Simulation summary

| Crystal | Case | Functional | Remark | E_pot − E_pot(slab at rest, projectile at ∞) [eV] |
|---|---|---|---|---|
| adsorbate-free W(110) | one impact of a neutral 15 eV Ar atom, incident along the normal, aimed at a point 0.1 Å from the highest W atom, on a line that passes 0.10 Å from W at the top and 1.48 Å from W 2.1 Å below the top, slab at 0 K, at the moment of the greatest force on the projectile | PBEsol on r2SCAN geometries | not checked against measurements; one trajectory, not a mean | 12.28 |